Calculated properties

* C₁₇H₁₁LaO₁₁ (P-1, no. 2): r2SCAN+rVV10 C24 -5.8 GPa, C25 -3.6 GPa, C26 3.9 GPa, C34 -14.1 GPa, C35 1.1 GPa, C36 -0.8 GPa
* CaLu₂S₄ (Pnma, no. 62): HSE06 calculated lowest direct bandgap 2.43 eV, calculated fundamental gap including spin–orbit effects 2.42 eV
* AgV₂O₆ (P-1, no. 2): r2SCAN bulk/shear modulus ratio 2.15, longitudinal wave speed cL 5.71 km/s, transverse wave speed cT 3.06 km/s, mean sound velocity vm 3.42 km/s, Debye temp. 450 K, glass limit of κ_lat 1.3 W/m·K
* Ta4MnCo (I422): r2SCAN lightness in the CIE L*a*b* color space 80, CIELAB a* 1, CIELAB b* (+ yellow, − blue) 4, C* value in CIELAB color space 4